## Q³ α-cristobalite SiO2(101) surface (4.9 SiOH nm⁻²), band of the O-H stretch of hydrogen-bonded OH bonded to Si (one mode per cell) at the reacting site before the step O-MoOCl3* + H2O → O-MoOCl2(OH)* + HCl (earlier: MoOCl4 binds at O-H and loses Cl as HCl), cell area 1.6 nm²
DFT (PBEsol) results
remark: not checked against measurements
surface-normal component of the infrared intensity per cell: 190 km/mol